{"compound": "Rb₃RhClF₅", "space_group": "Cm", "method": "hybrid DFT (HSE06)", "remark": "doubtful: the cell and its end members may not have kept one structure", "mixing energy relative to Rb₃RhCl₆ and Rb₃RhF₆ in the P3̄m1 structure [meV per atom]": 4.621}
{"compound": "Rb3RhCl5F", "space_group": "Cm", "method": "DFT (r2SCAN)", "remark": "doubtful: the cell and its end members may not have kept one structure", "mixing energy relative to Rb₃RhCl₆ and Rb₃RhF₆ in the P3̄m1 structure [meV per atom]": 6.664}